Computed values

At the r²SCAN+rVV10 shifted to the HSE06 gap level, tetragonal BaAl2Se4 (I4/m, tetragonal) shows a refractive index at 589 nm (across c) of 2.36 and a refractive index at 589 nm (along c) of 2.43.
At the r²SCAN+U level, trigonal Sr3AlV2O9 (P-3m1, trigonal) shows a resistivity times mean free path along worst axis of 90.3 ×10⁻¹⁶ Ω m² and a spin polarisation of current of 100 %.